Simulation summary

| Formula | Symmetry | Theory | Formation energy [eV per atom] |
|---|---|---|---|
| Rb2CdSnO4 | I-4, no. 82 | r²SCAN | -1.58 |
| Sr3GeO | Pnma | r2SCAN+rVV10 | -1.64 |
| CuZn2GaS4 | I-42m | r2SCAN+rVV10 | -0.84 |
| Y2O2(CN2) | P-3m1 | r²SCAN | -2.40 |
| YInTe3 | R3m, no. 160 | r2SCAN+rVV10 | -0.97 |
| CaNi2Zn3 | P6/mmm, no. 191 | r²SCAN | -0.31 |
| ZnMn2Se4 | Fd-3m, no. 227 | r²SCAN | -0.77 |
| Sb4As2Se3 | C2/m | r2SCAN+rVV10 | -0.09 |
| La3Pt4In7 | C2/m | r²SCAN | -0.88 |
| HfSn2O4 | P4_2/mbc, no. 135 | r2SCAN+rVV10 | -2.40 |
| Y3IrO | Cmcm | r²SCAN | -1.68 |
| Na6InSn2 | R-3m, no. 166 | r²SCAN | -0.23 |
| Ho6BiO12 | R-3 | r²SCAN | -3.29 |
| AuInSe2 | I-42m, no. 121 | r²SCAN | -0.47 |
| Be2GeSiP4 | I-4 | r²SCAN | -0.39 |
| Ag6(TeO6)(O2) | P-1 | r2SCAN+rVV10 | -0.41 |
| CsNbSBr4 | C2, no. 5 | r²SCAN | -1.37 |
| Hg2ZnTe3 | Cc, no. 9 | r²SCAN | -0.32 |
| CsRb2Au7 | Amm2, no. 38 | r²SCAN | -0.32 |
| NiRhTeO6 | P4_2nm, no. 102 | r2SCAN+U | -1.15 |
| Y12Ni6In | Im-3, no. 204 | r²SCAN | -0.34 |
| HfTa2N | P4/nmm, no. 129 | r²SCAN | -0.93 |
| K2Nb3Br9 | C2/m, no. 12 | HSE | -1.32 |
| LiTbO2 | Pnma, no. 62 | r²SCAN | -3.17 |